## trigonal SbTe (0001) surface (P-3m1)
RPBE results
RPBE-calculated oxygen adsorption energy ΔE_O*: 1.88 eV

## orthorhombic Ba2Zn3Si (111) surface (Fmmm)
r²SCAN results
γ_surf: 0.6 J/m^2

## triclinic Bi15AlO24 (12-1) surface (P1)
r²SCAN results
γ_surf: 0.2 J/m^2

## Mg2Ge3O8 (C2/m), gap: HSE06
the Bethe-Salpeter equation (on r2SCAN's bands, from HSE06's gap) results
first bright exciton energy (based on the HSE06 gap): 5.15 eV